CuAl5Se8 (P-42m) / r2SCAN / ω_max: 426 cm⁻¹ / maximum longitudinal phonon frequency at the Gamma point: 426 cm⁻¹ / mean vibrational frequency: 203 cm⁻¹ / first-moment Debye temperature: 390 K / largest gap in the phonon spectrum: 65 cm⁻¹ / zero-point energy: 37.8 meV per atom